Calculated properties

According to DD-PBE0 on HSE06 geometries, Nb on Hf's site next to interstitial F in monoclinic HfO2 [P21/c] (charge -1, spin 1/2, about C1 symmetry, nucleus: O with 1 Nb at 2.04 Å, 2 Hf at 2.09 to 2.15 Å and 1 F at 2.26 Å, 2.04 Å from the atom with the most spin) has an isotropic ¹⁷O hyperfine constant A_iso of 1.03 MHz, an anisotropic part b of the ¹⁷O hyperfine interaction (A∥ = a_iso + 2b) of -4.30 MHz, a ¹⁷O nuclear quadrupole coupling e²Qq/h of 3.37 MHz and a Voronoi atomic spin population ρ of 0.024 electrons. At the binary-encounter-Bethe (BEB) theory on G0W0 levels//ωB97X-D3(BJ) level, gaseous PF3 (name: phosphorus trifluoride) (remark: not checked against measurements) shows an electron-impact ionisation rate coefficient for Maxwellian electrons at kT = 2 eV of 2.8e-17 m³/s, an electron-impact ionisation rate coefficient for Maxwellian electrons at kT = 3 eV of 3.5e-16 m³/s, an electron-impact ionisation rate coefficient for Maxwellian electrons at kT = 5 eV of 3.5e-15 m³/s and an electron-impact ionisation rate coefficient for Maxwellian electrons at kT = 10 eV of 2.6e-14 m³/s.